Simulation summary

bare Rh(111), surface Rh atom (bonded to 9 Rh, and to C and W of the adsorbate; 0.2 Å above the adsorbate-free surface's top heavy atom; one of 2 alike) beside reacted W(CO)6 (split into C4O4W (on Rh) and 2 × CO (on Rh)), coverage 1.01 per nm²; PBEsol ΔSCF on r2SCAN+rVV10 geometries (remark: its lab check passed, but had no case like this; other products may be lower); Rh 3d5/2 binding energy (referenced to the Fermi level, calibrated to one measured line) 306.96 eV; ΔBE(Rh 3d5/2) vs. the substrate peak -0.26 eV